* monoclinic hafnium oxide (P2_1/c, No. 14), pair made of a Sn-for-Hf substitution and the Cu interstitial (Sn_{Hf}–Cu_{i}), charge +2, spin 1/2, about C1 symmetry, nucleus: Cu with 4 O at 1.90 to 1.93 Å, 1 Sn at 2.53 Å and 1 Hf at 2.56 Å, part of the defect and with the most spin: HSE06 spin-up minus spin-down electron count in the atom's Voronoi cell 0.647 electrons, spin-up minus spin-down p occupation in the atom's PAW sphere -0.006 electrons, atomic d spin population ρ_d (PAW sphere) 0.667 electrons
* 4H-silicon carbide (P6_3mc, No. 186), Tc-for-Si substitution (TcSi), 4H polytype, charge 0, spin 1/2, on the quasi-cubic site of Si, about C1 symmetry, nucleus: Si with 4 C at 1.88 to 1.90 Å, 3.02 Å from the atom with the most spin: DD-PBE0 on HSE06 geometries spin-up minus spin-down electron count in the atom's Voronoi cell 0.018 electrons
* ordered Hf0.5Zr0.5O2 (Pc, No. 7), pair made of an Al-for-Zr substitution and a La-for-Hf substitution (AlZr–LaHf), polar orthorhombic phase, Hf and Zr in alternate (001) planes, charge -1, spin 1/2, about C1 symmetry, nucleus: Hf with 7 O at 2.05 to 2.20 Å, 3.27 Å from the atom with the most spin: PBEsol on HSE06 geometries (remark: this charge is never the stable one) spin-up minus spin-down electron count in the atom's Voronoi cell -0.003 electrons
* α-germanium, pair made of substitutional P and the vacancy (PGe–VGe), at the measured lattice, charge -2, spin 1/2, about Cs symmetry, nucleus: P with 3 Ge at 2.38 Å, part of the defect, 3.62 Å from the atom with the most spin: DD-PBE0 on HSE06 geometries (remark: probably depends on the cell's size; sensitive to the k-mesh) spin-up minus spin-down electron count in the atom's Voronoi cell 0.006 electrons
* cubic Y2O3 (Ia-3), F on O's site next to Zr on Y's site, charge +1, spin 1/2, on the Y site with 6 O at a mean 2.28 Å, about C1 symmetry, nucleus: Y with 6 O at 2.25 to 2.34 Å, 3.48 Å from the atom with the most spin: PBEsol on HSE06 geometries spin-up minus spin-down electron count in the atom's Voronoi cell 0.005 electrons
* α-quartz SiO2 (P3221), Mg on Si's site next to interstitial Li, charge +1, spin 1, about C2 symmetry, nucleus: Si with 4 O at 1.60 to 1.64 Å, 3.3 Å from the atom with the most spin, mean of 2 alike: r2SCAN on HSE06 geometries (remark: the ground state is unsure) spin-up minus spin-down electron count in the atom's Voronoi cell -0.001 electrons
* wurtzite zinc oxide, pair made of an Ag-for-Zn substitution and a Mg-for-Zn substitution (AgZn–MgZn), charge +1, spin 1, about C1 symmetry, nucleus: O with 1 Mg at 1.93 Å, 2 Zn at 1.98 to 2.00 Å and 1 Ag at 2.09 Å, 2.09 Å from the atom with the most spin: r2SCAN on HSE06 geometries spin-up minus spin-down electron count in the atom's Voronoi cell 0.163 electrons
* zinc-blende SiGe (F-43m), Re on Si's site, an ordered alloy, charge 0, spin 1/2, about D2d symmetry, nucleus: Si with 4 Ge at 2.40 Å, 7.86 Å from the atom with the most spin, mean of 8 alike: HSE06 spin-up minus spin-down electron count in the atom's Voronoi cell 0.001 electrons
* hexagonal La2O3 (P-3m1), Zn on La's site, charge 0, spin 1/2, about Cs symmetry, nucleus: La with 7 O at 2.34 to 2.80 Å, 2.8 Å from the atom with the most spin, mean of 2 alike: r2SCAN on HSE06 geometries (remark: a lower, rearranged state exists) spin-up minus spin-down electron count in the atom's Voronoi cell -0.006 electrons
* diamond cubic silicon, Cu interstitial (Cu_{i}), charge 0, spin 1/2, about Td symmetry, nucleus: Si with 4 Si at 2.35 to 2.36 Å, 4.78 Å from the atom with the most spin, mean of 4 alike: DD-PBE0 on HSE06 geometries (remark: probably depends on the cell's size) spin-up minus spin-down electron count in the atom's Voronoi cell 0.027 electrons
* beta-silicon nitride, pair made of a B-for-Si substitution and a Mg-for-Si substitution (BSi–MgSi), charge 0, spin 1/2, about C1 symmetry, nucleus: Si with 4 N at 1.63 to 2.03 Å, 2.74 Å from the atom with the most spin: PBEsol on HSE06 geometries spin-up minus spin-down electron count in the atom's Voronoi cell 0.025 electrons
* monoclinic ZrO2 (P21/c), Sc on Zr's site next to Sc on Zr's site, charge -1, spin 1/2, about C1 symmetry, nucleus: Sc with 7 O at 2.06 to 2.27 Å, part of the defect, 2.15 Å from the atom with the most spin: PBEsol on HSE06 geometries (remark: this charge is never the stable one) spin-up minus spin-down electron count in the atom's Voronoi cell -0.011 electrons
* wurtzite aluminum nitride, pair made of a Si-for-Al substitution and a Zr-for-Al substitution (SiAl–ZrAl), charge 0, spin 1, about C1 symmetry, nucleus: Si with 4 N at 1.71 to 1.79 Å, part of the defect, 3.2 Å from the atom with the most spin: PBEsol on HSE06 geometries spin-up minus spin-down electron count in the atom's Voronoi cell 0.030 electrons
* carbon (C) (Fd-3m, No. 227), pair made of substitutional As and substitutional Be (AsC–BeC), charge 0, spin 1/2, about C3v symmetry, nucleus: C with 4 C at 1.53 to 1.54 Å, 4.91 Å from the atom with the most spin, mean of 3 alike: r2SCAN on HSE06 geometries spin-up minus spin-down electron count in the atom's Voronoi cell 0.017 electrons
* cubic gallium phosphide, pair made of a Cd-for-Ga substitution and an O-for-P substitution (CdGa–OP), charge -1, spin 1/2, about C3v symmetry, nucleus: P with 4 Ga at 2.36 to 2.38 Å, 6.08 Å from the atom with the most spin, mean of 6 alike: r2SCAN on HSE06 geometries (remark: this charge is never the stable one; probably depends on the cell's size) spin-up minus spin-down electron count in the atom's Voronoi cell 0.010 electrons
* rutile SnO2 (P42/mnm), Ta on Sn's site next to Zn on Sn's site, charge 0, spin 1/2, about Cs symmetry, nucleus: Sn with 6 O at 2.03 to 2.09 Å, 4.82 Å from the atom with the most spin, mean of 2 alike: HSE06 spin-up minus spin-down electron count in the atom's Voronoi cell 0.000 electrons